Simulation summary

F-terminated Si(110) (one F per surface Si atom), etch step (*Si)(*SiF)2SiF + NH3(g) → (*Si)(*SiF)2Si(NH2) + HF(g) (NH3 replacing F), periodic slab with a lateral area of 1.25 nm² by r²SCAN+rVV10 (remark: this method missed its lab check on barriers) -> reaction barrier measured from the adsorbed initial state 1.00 eV, TS energy relative to isolated reactants 0.26 eV, Ea,rev (from an intermediate) 0.82 eV, overall energy barrier (largest increase from any state to a subsequent one, including desorption) 1.22 eV
α-cristobalite SiO2(101) with single silanols (one OH per surface Si) at 4.9 per nm², reaction O-Ni(acac)* + N2H4 → O-Ni(NHNH2)* + Hacac (co-reactant's ligand exchange; following O-H* + Ni(acac)2 → O-Ni(acac)* + Hacac; the grafted Ni is bonded to one O and one OH of the surface), 1.63 nm² slab cell by r²SCAN+rVV10 (remark: this method missed its lab check on barriers; a spin crossing wasn't calculated) -> activation energy with respect to the adsorbed reactant 1.28 eV, ETS relative to separated reactants -0.06 eV, Ea,rev (from an intermediate) 0.05 eV, overall energy barrier including desorption (largest rise from any state to a later one) 2.62 eV
H-terminated Ge(110) (one H per surface Ge atom), etch step (*Ge)(*GeH)Ge(OH)2 + HF(g) → (*Ge)GeF(OH)2 + *GeH2 (HF breaking the Ge-Ge chain bond; once the site has reacted with 1 H2O), periodic slab with a lateral area of 1.36 nm² by RPBE//r²SCAN+rVV10 (remark: r2SCAN+rVV10 missed its lab check on barriers; a higher saddle may lie on the way) -> reaction barrier measured from the adsorbed initial state 1.82 eV, TS energy relative to isolated reactants 1.52 eV, backward barrier 0.73 eV
F/NH-terminated a-Si3N4 (4.3 F/nm², 4.3 NH/nm²), etch step (*N)2(*NH)SiF + HCl(g) → (*N)(*NH)SiClF + *NH (HCl breaking the Si-N back bond (to *N)), cleavage of the 1.80 Å bond of the Si initially coordinated by F at 1.59 Å and N at 1.69, 1.80 and 1.84 Å, cell area 1.16 nm² by RPBE//r²SCAN+rVV10 (remark: r2SCAN+rVV10 missed its lab check on barriers; its edge-sharing tetrahedra may be unusually reactive; one patch of a glass that a learned potential made; one site of one small amorphous model; the surface is metastable, as it has a lower form) -> reaction barrier measured from the adsorbed initial state 1.30 eV, TS energy relative to isolated reactants 1.24 eV
otherwise bare Si0.5Ge0.5(001)-2×1 surface, biaxially strained by −2.0% to match the in-plane lattice of Si, reaction NH* → N* + H* (decomposition of an adsorbed fragment; the group's H moves to a surface Ge atom that is bonded to its site) bridging neighbouring atoms of two dimers in one row (Si and Si), 2.36 nm² slab cell by RPBE//r²SCAN+rVV10 (remark: r2SCAN+rVV10 missed its lab check on barriers; one random arrangement of the alloy; the surface rearranged as it relaxed) -> forward reaction barrier, Ea,fwd 2.04 eV, reverse activation barrier Ea(rev) 1.24 eV